Simulation summary

bixbyite In₂O₃, O–O defect pair (Oᵢ–Oᵢ), charge +1, spin 1/2, about C1 symmetry, nucleus: In with 6 O at 2.08 to 2.23 Å, 3.13 Å from the atom with the most spin by DD-PBE0 on HSE06 geometries → NQCC of ¹¹⁵In 153 MHz, integrated spin magnetization in the atom's Voronoi volume 0.001 electrons